First-principles data

According to the study of doping limits (r2SCAN, against HSE06's band edges), 4H-SiC (P63mc) has a p-type Fermi level limit above Ev of -0.67 eV and an E_CBM − E_pin for n-type doping of -1.26 eV.
At the the study of doping limits (r2SCAN+rVV10, against HSE06's band edges) level, rhombohedral KBiTe2 (R-3m) shows a p-type Fermi level limit above Ev of 0.47 eV and an E_CBM − E_pin for n-type doping of 0.04 eV.
At the the study of doping limits (r2SCAN, against HSE06's band edges) level, monoclinic Na5Au3Hf4O12 (C2/m) shows a p-type Fermi level limit above Ev of -1.05 eV and an E_CBM − E_pin for n-type doping of 2.73 eV.
According to the study of doping limits (r2SCAN+rVV10, against HSE06's band edges), B5C2N5 (Cc) has a p-type Fermi level limit above Ev of -1.52 eV and an E_CBM − E_pin for n-type doping of -0.80 eV.